Calculated properties

At the r2SCAN on r2SCAN+rVV10 geometries level, ruthenium-doped 2H-MoSe2 (P63/mmc) at a doping level of 6.7×10²⁰ atoms/cm³ (4.17% Mo-site substitution) (bulk, neutral dopants in a periodic supercell, pristine r2SCAN+rVV10 lattice constants, C2v site symmetry, SOC neglected) (remark: not checked against measurements; another form is close in energy, and other methods may prefer it) shows a shift on doping of the lowest level into which the valence band edge splits of -0.080 eV, a spectral weight of the lowest level into which the valence band edge splits of 85 %, a shift on doping of the second-lowest level into which the valence band edge splits of 0.256 eV and a spectral weight of the second-lowest level into which the valence band edge splits of 11 %. According to r2SCAN on r2SCAN+rVV10 geometries, 2H-MoTe2 (P63/mmc) with Sn on 4.17% of the Mo sites (5.4×10²⁰ cm⁻³) (bulk layered crystal, periodic array of neutral dopants, at the undoped r2SCAN+rVV10 lattice, no spin-orbit coupling) (remark: not checked against measurements) has a shift on doping of the lowest level into which the valence band edge splits (minority spin) of -0.176 eV, a spectral weight of the lowest level into which the valence band edge splits (minority spin) of 13 %, a shift on doping of the second-lowest level into which the valence band edge splits (minority spin) of -0.090 eV and a spectral weight of the second-lowest level into which the valence band edge splits (minority spin) of 72 %.